Formula & Symmetry & System & Functional & Remark & Result \\
\hline
perovskite SrZrO3:Hf (6 Hf_Zr per 8 f.u.) & - & single quasirandom supercell, lattice fixed at its zero-stress parameters, P21/m phase, a ≤ b ≤ c in pseudocubic notation, single-domain state at 0 K & DFT (LDA) & the same calculation in r2SCAN+rVV10 missed its lab check & mean static permittivity 29.0; static permittivity along a 30.6; static permittivity along b 28.1; static permittivity along c 28.3 \\
wurtzite GaN & P63mc & interstitial Ta, net spin 0 μB at charge +3 and 1 μB at charge +2 & DD-r2SCAN & the same atoms are lower as another defect & transition level above valence band (+3/+2) 2.40 eV; transition level below conduction band (+3/+2) 1.29 eV \\